First-principles data

1. Ti2V2Mn [Fmmm]: DFT-HSE06 calculated band gap E_g 0.00 eV
2. Ga3Al2N4P [Cm], neutral Al-on-Ga antisite (site 1 of 3), 30-atom cell, from the pure elements: r²SCAN-L (remark: doubtful: it includes the strain energy of another functional's geometry) defect formation enthalpy ΔH_f -1.52 eV
3. PuRuB4 [Cmmm]: DFT-PBEsol (remark: not the ground state) electronic DOS in a window of about ±0.4 eV centered on the Fermi energy 0.875 states/eV per atom, spin polarization near the Fermi level 69.35 %, maximum spin magnetic moment on a single atom 4.117 μ_B
4. magnesium zinc tin oxide MgZn3Sn2O8 [C2/m, monoclinic], O-site N (NO) (next to 1 Mg, 2 Sn and 1 Zn), substituted fraction x = 1/16: r²SCAN+D3(BJ) total spin moment per cell 1 μ_B, maximum spin magnetic moment on a single atom 0.672 μ_B
5. C15 Co2Nb [Fd-3m, cubic], Co-site Be (BeCo), substituted fraction x = 1/16: DFT-r2SCAN electronic DOS in a window of about ±0.4 eV centered on the Fermi energy 1.338 states/eV per atom
6. MgPb4S2Se3(11-20) [R3m, rhombohedral], film 8.3 angstroms in thickness: DFT-r2SCAN (remark: doubtful: the cells may differ in a second way, such as a distortion that only some of them made, so their differences needn't come from the stated change) calculated minimum direct energy gap 1.903 eV
7. PdRh2PtAg2 intermetallic [C2/m, monoclinic]: DFT-PBEsol polycrystalline longitudinal sound velocity 4.745 km s⁻¹, transverse elastic wave velocity in the polycrystal 2.354 km s⁻¹, Θ_D (elastic) 319.7 K
8. Ir3Co intermetallic, (100)-oriented film, ~8 Å thick: DFT-PBEsol electronic DOS in a window of about ±0.2 eV centered on the Fermi energy 1.449 states/eV per atom, spin polarization near the Fermi level -15.18 %, maximum spin magnetic moment on a single atom 1.635 μ_B
9. SnTe2 [P-3m1], (0001) surface, 17.1 Å film: HISS work function Φ 5.23 eV
10. CrGeO4 [I41md], (100) surface, 9.3 Å film: HSE03 magnetization M 0.33 μB per atom
11. cadmium hafnium fluoride CdHfF6 [Fm-3m, cubic], (0 0 1) slab, film 8.4 angstroms in thickness: DFT-r2SCAN conduction band minimum below the vacuum level 4.14 eV
12. palladium nickel selenide Pd3NiSe4 [P4_2/m, tetragonal], neutral missing Ni atom (VNi), supercell of 32 atoms: DFT-r2SCAN (remark: doubtful: the average over energy may be far from the value at the Fermi level itself, and can even change the other way) electronic DOS in a window of about ±0.4 eV centered on the Fermi energy 0.437 states/eV per atom
13. lanthanum tantalum oxide LaTaO4 [I4_1/a, tetragonal], (0 0 1) slab, film 8.6 angstroms in thickness: vdW-DF2 conduction band minimum below the vacuum level 3.16 eV
14. Al2Mo4W intermetallic [R3m, rhombohedral]: EAM (force field) transverse elastic wave velocity in the polycrystal 2.908 km s⁻¹, Θ_D (elastic) 382.7 K
15. cobalt hafnium fluoride CoHfF6 [Fm-3m, cubic], neutral missing Co atom (VCo), vs. pure elements, 32 atoms/cell: DFT-r2SCAN (remark: doubtful) defect formation enthalpy ΔH_f 4.44 eV
16. rubidium lithium lead chloride RbLiPbCl6 [P312, trigonal], (11-20) slab, film 13.2 angstroms in thickness: HSEsol ionization energy 7.42 eV